Calculated properties

Q: What does HSE06 on r²SCAN geometries give for an O atom (bonded to 2 In and 1 Ga; 3.03 Å from the defect) at an O vacancy (charge +2; the missing O was bonded to 3 In; nearest metals In at 2.3 Å, In at 2.5 Å, In at 2.7 Å, Ga at 3.2 Å and Ga at 3.6 Å) in amorphous InGaZnO₄ with a low mass density of 4.75 g cm⁻³ (remark: such values missed their lab check; a learned potential made the glass)?
A: The quadrupole coupling C_Q of ¹⁷O is 6.19 MHz.